{"formula": "CsTlSnSe2", "sg": "C2/m", "xc": "r2SCAN+rVV10", "enthalpy of formation [eV/atom]": -0.76}
{"formula": "Mg3HgTe4", "sg": "P-43m", "case": "Mg vacancy", "xc": "r2SCAN+rVV10 with HSE06 band edges", "remark": "further charges may be stable", "unpaired-electron count n_unp at a net charge of +2": 0.00, "unpaired-electron count n_unp at a net charge of 0": 0.00, "unpaired-electron count n_unp at a net charge of -1": 1, "unpaired-electron count n_unp at a net charge of -2": 0.00}